- Sc2YGaN4 (space group R3m): PBEsol volume 11.5 Å3/atom